Simulation summary

Crystal  Symmetry  System  Theory  Remark  Electron effective mass [m_e]  experiment
SnSi5C6  No. 146  (0001) plane strained biaxially by +0.8%  GFN1-xTB (tight binding)  -  0.63  -
delafossite CuInO2  -  -  vdW-DF-cx  -  0.48  -
Al6PAs5  No. 6  -  DFT-LDA  -  0.31  -
Ga4Al2P3Sb3  No. 115  -  DFT-LDA  -  0.07  -
KMgSb  P4/nmm  -1.5% biaxial strain in the (001) plane  rSCAN  -  0.29  -
SnO2  No. 180  -  PBE+D3(BJ)  -  0.36  SnO2 (P42/mnm): electron mass = 0.3 m_e (density-of-states)
Pb2HfTiO6  No. 123  -  GGA-PBE  doubtful  0.73  -
CdSSe4  No. 31  uniaxial strain ∥ [100]: +1.6%  r²SCAN+D3(BJ)  doubtful  1.29  -